Formula & Symmetry & System & Method & Remark & Result & experimental value \\
\hline
ZnGaPbSb₃(114) slab & Imm2 & - & r²SCAN+rVV10 & - & surface energy 0.59 J/m² & - \\
Ta₄AlGe(111) slab & I422 & - & r2SCAN & - & surface energy 2.44 J/m² & - \\
Zn₂TeSe & I4̄2d & - & G0W0 with spin-orbit coupling & - & calculated Eg 2.38 eV & ZnSe0.5Te0.5 (alloy, F-43m): band gap 2.3 eV \\
LiZr₃₆ & P3̄m1 & nonmagnetic calculation & r2SCAN & - & mass per unit volume 6.34 g cm⁻³; cohesion energy 5.50 eV per atom; DOS at the Fermi level 0.949 per eV per atom & - \\
Hf3ZrN & Cm & (001) surface & r2SCAN & on the first side of (001), next to Hf and Zr & H₂ dissociated-state energy with the fragments next to each other (r2SCAN meta-GGA) -2.25 eV & - \\
Mg2ZnTe3 & Cc & interstitial S & r²SCAN+rVV10 & - & interstitial sulfur binding energy -0.46 eV; ΔV on adding one S atom 16.5 Å³; S-induced change in net cell magnetic moment (one atom added) 0.00 Bohr magnetons & - \\
Ba₂Zn₃Si(011) slab & Fmmm & - & r2SCAN & - & WF 2.19 eV & - \\
Ba₃CuAu₂ & Pnma & - & r²SCAN+rVV10 & - & net spin moment 0.00 μB/atom & - \\
AuTh₄Se₃ & I4/mmm & - & r²SCAN+rVV10 & - & net spin moment 0.00 μB/atom & - \\
Ti₄N₅ & I4/m & dilute Mg solute & r2SCAN & - & E_sol(Mg) -1.53 eV; enthalpy of dissolution per Mg atom at saturation 0.75 eV; Mg impurity relaxation volume Ω_rel 3.1 Å³ & - \\
Zr₂CH(0001) slab & P3m1 & - & r2SCAN & - & surface energy 1.21 J/m² & - \\
zinc silicate-IV & - & Cuᵢ center & r²SCAN, against HSE06's band edges & - & depth ΔE of the deepest defect level from the closer of Ec and Ev 1.52 eV & - \\
UFe₄Al₈ & I4/mmm & - & r2SCAN & - & V/N 14.7 Å3/atom & - \\
trimanganese silicide (Mn₃Si) & I4/mmm & - & r2SCAN & - & bulk modulus B 150 GPa & - \\
Gd₂TiO₅ & Pnma & V_{Ti}[0] center, Ti-rich regime & r²SCAN+U & - & E_f 13.62 eV & - \\
NbV2O6 & P1 & - & r²SCAN+U & - & net spin moment 0.00 μB/atom & - \\
cadmium cyanamide (CdCN₂) & R3̄m & - & HSE06 & or more & minimum same-k energy spacing from the lowest conduction band to the next near the conduction band minimum in HSE06 3 eV & - \\
SrMg₄Ag & Pmma & - & r2SCAN & - & mass per unit volume 3.11 g cm⁻³; formation energy with respect to competing phases 17 meV per atom; cohesion energy 2.05 eV per atom; DOS at the Fermi level 0.48 per eV per atom & - \\
LaNbO4 & I41/a & (001) surface & r2SCAN & - & adsorption energy of the undissociated H₂ molecule with the r²SCAN meta-GGA -0.11 eV & - \\
LaPd2Ge3 & I4/mmm & - & revTPSS & - & net spin moment 0.00 μB/atom & - \\
NbIrGe & Pnma & interstitial Ni & r2SCAN & - & interstitial nickel binding energy -2.58 eV; ΔV on adding one Ni atom 15.0 Å³; Ni-induced change in net cell magnetic moment (one atom added) 0.00 Bohr magnetons & - \\
PdSiSe₃ & C2/m & - & r2SCAN & - & E_f -0.30 eV per atom & - \\
Y2Fe2Ga2C & C2/m & - & PBEsol & - & shear modulus μ 57 GPa; Young modulus 146 GPa & - \\
Hf₃Ni₅(310) slab & Cmcm & nonmagnetic calculation & r2SCAN & - & WF 4.09 eV & - \\